HfPdPtSc (No. 216), neutral antisite platinum on the hafnium sublattice (Pt_Hf), 32-atom cell, from the pure elements
functional: DFT (PBEsol)
ΔEf: -0.78 eV